First-principles data

1. BAlAsSb (R3m): PBE (remark: without LO-TO splitting) highest optical phonon frequency at Γ 586 cm^-1
2. Ba3CdV2O9 (P-3m1): SevenNet-0 (machine-learned potential) (remark: without LO-TO splitting) highest optical phonon frequency at Γ 761 cm^-1
3. calcite-type InBO₃: PBE (remark: without LO-TO splitting) highest optical phonon frequency at Γ 1195 cm^-1
4. CuPt-ordered GaP₀.₅As₀.₅ (R3m, rhombohedral), +1.5% uniaxial strain along [11-20]: r²SCAN+D3(BJ) (remark: without LO-TO splitting) highest optical phonon frequency at Γ 361 cm^-1